First-principles data

We ran rev-vdW-DF2 on ScSeF (space group Pmmn, no. 59) (remark: doubtful) and found that its direction-averaged hole mass mh (harmonic mean) is 0.449 m0.

We ran DFT (PBEsol) on Ag2HfS2Se (space group C2/m, no. 12) (-1% strain applied along the [010] axis) and found that its direction-averaged hole mass mh (harmonic mean) is 0.533 m0, its strain energy Es is 0.448 meV/atom and its σ (uniaxial, tension positive) is -0.631 GPa.

When InGaS3 (space group Cmc2_1, no. 36) (+2.4% (010) biaxial strain) is calculated with r2SCAN+D3(BJ) (remark: doubtful), the direction-averaged hole mass mh (harmonic mean) is 0.809 m0.

We ran rVV10 on SrPtCl6 (space group R-3m, no. 166) (remark: doubtful) and found that its direction-averaged hole mass mh (harmonic mean) is 1.584 m0.

When Cs2LiAlH6 (space group Fm-3m, no. 225) (using the Rb2LiAlH6 cell parameters) is calculated with DFT (r2SCAN), the direction-averaged hole mass mh (harmonic mean) is 0.777 m0 and the median energy of optical excitations is 7.860 eV.

We ran DFT (r2SCAN) on Ba2PbZr3O9 (space group C2, no. 5) (+2.4% (100) biaxial strain) (remark: doubtful) and found that its direction-averaged hole mass mh (harmonic mean) is 1.172 m0.

When Ba3SrW2O6F8 (space group P1, no. 1) is calculated with DFT (r2SCAN) (remark: doubtful), the direction-averaged hole mass mh (harmonic mean) is 2.799 m0.

When Mg3SSe2 (space group P3m1) is calculated with DFT (r2SCAN), the direction-averaged hole mass mh (harmonic mean) is 0.803 m0.

When Ru2As3P (space group Pm) is calculated with TASK, the direction-averaged hole mass mh (harmonic mean) is 0.257 m0.

We ran DFT (PBEsol) on HfZrSi4C6 (space group Cm, no. 8) (-1% (001) biaxial strain) and found that its direction-averaged hole mass mh (harmonic mean) is 0.892 m0, its strain energy Es is 1.623 meV/atom and its avg. in-plane stress (+ = tension) is -1.977 GPa.

We ran optB88-vdW on C14H12F12I2N2 (space group P-1, no. 2) (external pressure of 6 GPa) (remark: doubtful) and found that its direction-averaged hole mass mh (harmonic mean) is 3.091 m0.

We ran r2SCAN+rVV10 on C4H4BI3N2 (space group P-1) (remark: doubtful) and found that its direction-averaged hole mass mh (harmonic mean) is 1.531 m0.

When C5H8S3 (space group C2/c, no. 15) is calculated with HSE06+D3 (remark: doubtful), the direction-averaged hole mass mh (harmonic mean) is 3.393 m0.

We ran DFT (PBEsol) on GeSc2Te4 (space group I-4, no. 82) and found that its direction-averaged hole mass mh (harmonic mean) is 0.698 m0.

We ran DFT (r2SCAN) on cubic potassium hexabromotellurate(IV) ([001] axis strained by -3%, remaining dimensions unchanged) and found that its direction-averaged hole mass mh (harmonic mean) is 1.220 m0, its strain energy Es is 2.171 meV/atom and its σ (uniaxial, tension positive) is -0.686 GPa.

We ran rev-vdW-DF2 on C10H8As3O6Nb (space group C2) (remark: doubtful) and found that its direction-averaged hole mass mh (harmonic mean) is 5.111 m0.

We ran DFT (r2SCAN) on Sr2HfSe4 (space group I4/mmm, no. 139) and found that its direction-averaged hole mass mh (harmonic mean) is 0.662 m0.

We ran PBEsol+D3(BJ) on matlockite-type bismuth(III) oxybromide and found that its direction-averaged hole mass mh (harmonic mean) is 1.021 m0.

We ran r2SCAN-L on BaNiF6 (space group R-3m) and found that its direction-averaged hole mass mh (harmonic mean) is 4.852 m0.

When Cd5SeTe4 (space group I-4) (+4.5% shear strain between [110] and [001]) is calculated with DFT (r2SCAN), the direction-averaged hole mass mh (harmonic mean) is 0.229 m0, the strain energy Es is 4.402 meV/atom and the τ is 0.919 GPa.

When CBrAs (space group R3m, no. 160) (-1.5% biaxial strain in (0001), no Poisson relaxation) is calculated with rVV10, the direction-averaged hole mass mh (harmonic mean) is 0.861 m0, the strain energy Es is 0.937 meV/atom and the avg. in-plane stress (+ = tension) is -0.369 GPa.

When LiVRhTl (space group F-43m, no. 216) (using the LiTaRhTl cell parameters) is calculated with DFT (PBEsol), the direction-averaged hole mass mh (harmonic mean) is 0.323 m0, the VRH shear modulus G is 25.40 GPa, the VRH Young's modulus is 70.63 GPa, the elastic tensor component C11 is 135.7 GPa and the elastic tensor component C12 is 93.01 GPa.

We ran DFT (PBEsol) on YBiIn2O6 (space group P-6m2, no. 187) and found that its direction-averaged hole mass mh (harmonic mean) is 1.822 m0.

When rocksaline MgWN2 is calculated with r2SCAN+SOC, the direction-averaged hole mass mh (harmonic mean) is 0.376 m0.

We ran DFT (LDA) on RbTe (space group Pbam, no. 55) (+0.8% strain applied along the [100] axis) and found that its direction-averaged hole mass mh (harmonic mean) is 0.548 m0, its strain energy Es is 0.156 meV/atom and its σ (uniaxial, tension positive) is 0.176 GPa.

We ran DFT (LDA) on Si2H4O2SSe (space group Pc, no. 7) (external pressure of 3 GPa) and found that its direction-averaged hole mass mh (harmonic mean) is 2.388 m0.

We ran DFT (PBEsol) on wolframite-type magnesium wolframate (+1% biaxial strain in (001), no Poisson relaxation) (remark: doubtful) and found that its direction-averaged hole mass mh (harmonic mean) is 2.491 m0.

When C6H4BBrO2 (space group C2/c, no. 15) (-2.25% (001) biaxial strain) is calculated with DFT (r2SCAN) (remark: doubtful), the direction-averaged hole mass mh (harmonic mean) is 3.071 m0.

When Pb4ZnS2Se3 (space group R-3m, no. 166) is calculated with DFT (r2SCAN), the direction-averaged hole mass mh (harmonic mean) is 0.157 m0.

We ran rVV10 on RuN3O3Br (space group P63mc) (remark: doubtful) and found that its direction-averaged hole mass mh (harmonic mean) is 2.292 m0.

When C10H3Br2Cl2IN2 (space group P1, no. 1) is calculated with PBEsol+D3(BJ) (remark: doubtful), the direction-averaged hole mass mh (harmonic mean) is 8.785 m0.

We ran DFT (r2SCAN) on GaAl4BP6 (space group Cm, no. 8) (+3% strain applied along the [010] axis) and found that its direction-averaged hole mass mh (harmonic mean) is 0.444 m0, its strain energy Es is 7.433 meV/atom and its σ (uniaxial, tension positive) is 4.149 GPa.